DFT results

InGaSTe2 in Cc, under biaxial strain of -0.5% in the (001) plane by GGA-PBEsol (remark: doubtful) → total (electronic + ionic) dielectric constant 13.5